Calculated properties

Formula  Space group  System  Theory  Electron affinity [eV]  experiment
3R-gallium selenide  -  isolated sheet, 3 layers  r2SCAN+D4  3.70  GaSe (phase not stated): electron affinity 3.35 eV
antifluorite potassium oxide  -  (110) slab, 6.7 Å film  PBE+D3(BJ)  1.57  -
rutile hafnium oxide  -  (110) slab, 6.9 Å film  PBE  3.47  HfO2 (phase not stated): electron affinity 2.7 eV
Ga3Al2Sb5  R3m  (11-20) surface, 8.7 Å film  LAK  3.89  -